| Crystal | Symmetry | System | Functional | Result |
|---|---|---|---|---|
| Cu2CaGeTe4 | I-42m, #121 | ε_biax = -1.6% in the (100) plane | DFT (PBEsol) | elastic strain energy 1.310 meV/atom; average in-plane stress (σxx + σyy)/2 (tensile > 0) -0.445 GPa |
| Na2Bi2O2SSe | P4mm, #99 | uniaxial strain ∥ [001]: +0.75% | DFT (PBEsol) | elastic strain energy 0.238 meV/atom; axial stress under uniaxial loading (tensile positive) 0.544 GPa |
| InAlN2 | I-42d, #122 | uniaxial strain ∥ [001]: -1.5% | BEEF-vdW | elastic strain energy 1.105 meV/atom; axial stress under uniaxial loading (tensile positive) -1.715 GPa |
| In6NP4As | R3, #146 | ε_biax = -2% in the (0001) plane | GFN1-xTB (tight binding) | elastic strain energy 7.241 meV/atom; average in-plane stress (σxx + σyy)/2 (tensile > 0) -2.360 GPa |
| TaMoAs2 | Imm2, #44 | ε_biax = -1% in the (100) plane | PET-OMAD-S (machine-learned potential) | elastic strain energy 2.190 meV/atom; average in-plane stress (σxx + σyy)/2 (tensile > 0) -2.259 GPa |
| silicon | Ia-3, #206 | uniaxial strain ∥ [001]: +1.5% | r2SCAN meta-GGA | elastic strain energy 2.371 meV/atom; axial stress under uniaxial loading (tensile positive) 2.767 GPa |
| Mg2Pb3S3Se2 | R-3m, #166 | ε_biax = -1% in the (10-10) plane | r2SCAN meta-GGA | elastic strain energy 1.586 meV/atom; average in-plane stress (σxx + σyy)/2 (tensile > 0) -1.062 GPa |
| Sr2AgAuO4 | C2/m, #12 | ε_biax = -0.5% in the (100) plane | DFT (PBEsol) | elastic strain energy 0.310 meV/atom; average in-plane stress (σxx + σyy)/2 (tensile > 0) -0.648 GPa |
| BaAuIn3 | I4mm, #107 | +2% equibiaxial strain in (110), other strain components zero | PET-MAD-S 1.6 (machine-learned potential) | elastic strain energy 8.000 meV/atom; average in-plane stress (σxx + σyy)/2 (tensile > 0) 2.178 GPa |
| Bi4O7 | P-1, #2 | +2% equibiaxial strain in (001), other strain components zero | DFT (PBEsol) | elastic strain energy 6.795 meV/atom; average in-plane stress (σxx + σyy)/2 (tensile > 0) 3.207 GPa |
| rutile-type zirconium dioxide | P42/mnm, #136 | ε_biax = +3% in the (001) plane | DFT (PBEsol) | elastic strain energy 22.27 meV/atom; average in-plane stress (σxx + σyy)/2 (tensile > 0) 9.264 GPa |
| Pt3SSe2Te3 | P3m1 | +2% uniaxial strain along [1-100] | r²SCAN+D3(BJ) | elastic strain energy 3.199 meV/atom; axial stress under uniaxial loading (tensile positive) 2.269 GPa |